First-principles data

Compound; Symmetry; System; Method; Remark; Result; experimental value
WLuO4; P2/c, No. 13; -; r2SCAN+U+rVV10; -; "largest site-resolved magnetic moment 0.39 μB; magnetic polarization J 0.00 T; energy of the lowest non-ferromagnetic order relative to the ferromagnetic state -2 meV per magnetic atom"; -
CuPt-ordered AlGaAs2; -; carriers: electrons, per-atom: 0.05; DFT-r2SCAN; -; "r2SCAN superconducting Tc for n-type doping of 0.05 electrons/atom 0.0 K; r2SCAN superconducting transition temperature from anisotropic theory with 0.05 added electrons per atom 0.0 K; EPC constant λ at an n-type doping level of 0.05 electrons/atom (r2SCAN) 0.29; logarithmic moment ω_log of the r2SCAN Eliashberg spectral function at a doping level of 0.05 e⁻/atom 15.1 meV"; -
Ga2CuAsTe2; I-4m2, No. 119; -; DFT-r2SCAN; -; "largest eigenvalue of κ_lat (r2SCAN, phonon BTE, T = 300 K) 15.23 W m-1 K-1; κL(isotopically pure)/κL(natural) − 1 (r2SCAN, 300 K) 2.93 %"; -
BaGa2GeSe6; P1; -; DFT-r2SCAN; -; "ρ 5.00 g/cm³; energy relative to competing phases 6 meV atom⁻¹; crystal binding energy relative to isolated atoms 3.66 eV/atom"; BaGa2GeSe6 (trigonal, R3): density 5.201 g/cm³ (X-ray density)
Ti3Sr2O8; C2/m, No. 12; -; G0W0 from r2SCAN, with spin-orbit coupling where it matters, at 300 K; -; conduction-band density of states mass from G₀W₀ 5.92 m0; -
MoWSi4(101) slab; P4/mmm, No. 123; -; DFT-r2SCAN; -; surface energy 2.3 J m-2; -
SnIn4Se8; R3m, No. 160; -; r2SCAN+rVV10; -; "aa component of the lattice thermal conductivity tensor at 300 K (BTE with r2SCAN force constants) 1.63 W m-1 K-1; lattice contribution to the thermal conductivity along b at 300 K (Boltzmann transport, r2SCAN meta-GGA) 1.63 W m-1 K-1; lattice thermal conductivity along the c axis at 300 K (BTE, r2SCAN) 1.78 W m-1 K-1; Λ at κ_cum/κL = 0.5 (r2SCAN phonon BTE, 300 K) 61.2 nm; mean κ_lat at 300 K with no phonon–isotope scattering (r2SCAN phonon BTE) 1.69 W m-1 K-1; relative weight of four-phonon processes in the scattering of heat-conducting phonons at 300 K (r2SCAN Boltzmann transport) 8.8 %"; -
WAs14O24; P1, No. 1; -; a calculation of effective masses (r2SCAN on HSE06's structure, without spin-orbit coupling); or more; "direction-averaged hole mass 50.00 m0; smallest principal effective mass of holes 50.00 m0; hole effective mass in the heaviest direction 50 m0"; -
Ta3Ti5Ra3LiO21; Cmc2_1, No. 36; -; Boltzmann equation in r2SCAN; -; "wave-like tunneling fraction of the lattice thermal conductivity at 300 K from the Boltzmann transport equation with r2SCAN 38.27 %; mean phonon Γ/ω at 300 K (r2SCAN BTE) 4.07 %"; -
InNiY; P-62m, No. 189; -; r2SCAN+rVV10; -; "ωp,mid/ωp,max (principal values) 0.62; solar absorptivity of a planar surface 44 %; light transmittance τv of a layer of thickness 200 nm under daylight illumination 0.00 %; plasmonic FOM (−Re ε/Im ε) at 555 nm 0.00; optical reflectivity at a wavelength of 555 nm 55 %; difference in reflectivity between polarization directions at a wavelength of 555 nm 2 points"; -
Pd2MgCa2; Immm, No. 71; -; DFT-r2SCAN; -; bulk modulus K 59 GPa; -
AlGd3O6; Cmc2_1, No. 36; -; DFT-HSE06; -; "calculated min. direct gap 5.93 eV; calculated energy gap including spin-orbit interaction 5.78 eV"; -
YKTe2(0001) slab; R-3m, No. 166; -; r2SCAN+rVV10; -; surface energy 0.5 J m-2; -
Ag2SrGeTe4; I222, No. 23; -; Boltzmann equation in r2SCAN+rVV10; -; mean phonon Γ/ω at 300 K (r2SCAN BTE) 20.40 %; -
Zn3Sr4Si5; P6_3/mmc, No. 194; -; DFT-r2SCAN; -; bulk modulus K 59 GPa; -
Sr4Al6O13; I-43m; -; r2SCAN+rVV10; -; V/N 16 Å³ per atom; -